Q: What does PBEsol+DMFT give for Bi4CdCuS8 [C2/m]?
A: The theoretical energy band gap is 0.00 eV.

Q: What does HSE12 give for the (10-10) surface of K2MnGeF6 [R-3] (7.0 Å film)?
A: The theoretical energy band gap is 5.30 eV.

Q: What does HSE12 give for CoGe2Zr3(001) [Pnma] (t_film = 5.2 Å)?
A: The theoretical energy band gap is 0.00 eV.

Task: estimate the HSE06 result for the (110) surface of RhCoAl2 [Fm-3m] (8.2 Å film).
Answer: theoretical energy band gap 0.00 eV

Task: estimate the HSE06 result for the (110) surface of Ir2CoGe4 [C2/m] (9.8 Å film).
Answer: theoretical energy band gap 0.00 eV

Q: What does PBEsol give for F2Ra2Te(100) [I4/mmm] (t_film = 6.6 Å)?
A: The theoretical energy band gap is 0.00 eV.

Task: estimate the MS-PBEl result for a (111) film of Ir6Al2B (about 9 Å thick (on the ordered crystal's own axes), with Ga for the outermost Al).
Answer: theoretical energy band gap 0.00 eV

Q: What does LDA give for Ir5Sc4Ti [P4/mmm]?
A: The theoretical energy band gap is 0.00 eV.

Q: What does PBEsol give for Fe4Mn2Ni(10-11) [R-3m] (t_film = 10.5 Å) (remark: doubtful)?
A: The theoretical energy band gap is 0.00 eV.

Task: estimate the LDA result for a two-dimensional (2D) nanosheet of 16H polytype of CdI2 [P63mc] (2-layer-thick film).
Answer: theoretical energy band gap 2.30 eV
Measurements on bulk CdI2 (phase not stated) find a band gap of 3.48 eV.

Q: What does PBEsol give for MgPb2S2Se [P-3m1]?
A: The theoretical energy band gap is 0.22 eV.

Q: What does HISS give for Ca2ClCs2F3H2 [Fmmm]?
A: The theoretical energy band gap is 5.66 eV.